Compound & Space group & System & Functional & Binding energy of one added Ag atom [eV] & Volume that one added Ag atom takes up [Å³] & Change of the cell's net moment with one Ag atom added [μB] \\
\hline
γ-Ba$_4$Ta$_2$O$_9$ & P6$_3$/m & interstitial silver (Ag$_{\mathrm{i}}$) & DFT-r2SCAN & -2.92 & 8.6 & 1 \\